Calculated properties

formula; space group; case; functional; result
Ti4C3N; Pm-3m; substitutional chlorine on the carbon site (Cl(C)), 1/12 substitution; PBEsol; density of electronic states g(E) within roughly 0.4 eV on either side of the Fermi level 0.276 states/eV per atom
Al6PtNiCo2Rh2; Imm2; -; WC; "density of electronic states g(E) within roughly 0.4 eV on either side of the Fermi level 0.479 states/eV per atom; spin polarization near E_F 3.71 %; largest atomic spin magnetic moment 0.686 μ_B"
PdPt3Si4; Pmc2_1; substitutional gallium on the platinum site (Ga(Pt)) (site 1 of 3), 16.7% Ga doping; LAK; density of electronic states g(E) within roughly 0.4 eV on either side of the Fermi level 0.301 states/eV per atom
BaCaSb4; Pm; Cd substituting for Sb (site 4 of 4), 1 in 16; PBE; density of electronic states g(E) within roughly 0.4 eV on either side of the Fermi level 0.315 states/eV per atom